formula & space group & case & theory & remark & result \\
\hline
full-Heusler MnRu₂Sb & - & Fe incorporated on the Mn sublattice (Fe_Mn), site fraction 1/8 & revTPSS & doubtful: it includes the strain energy of another functional's geometry & ΔE_sub 0.43 eV \\
LiBaBO₃ & No. 14 & Ga incorporated on the B sublattice (Ga_B), site fraction 1/8 & B3LYP & - & theoretical largest E_g near the Fermi energy 6.114 eV; theoretical E_gap (HOMO-LUMO) 6.114 eV \\